Computed values

Calculations on NaIrB (P63/mmc) with r²SCAN yield a shear elastic modulus of 34 GPa and a modulus of elasticity of 90 GPa.